Computed values

Q: What does GGA-PBEsol give for Gd2B3C2 in Cmmm (+1.5% uniaxial strain along [001])?
A: The longest C–neighbour distance in the first coordination sphere is 1.532 angstrom and the mean lateral strain ε_lat is -0.333 %.

Q: What does r2SCAN+rVV10 give for CSe₂ in Cmce, no. 64 (at a pressure of 1.5 GPa)?
A: The longest C–neighbour distance in the first coordination sphere is 1.693 angstrom and the dilatation ΔV/V is -11.85 %.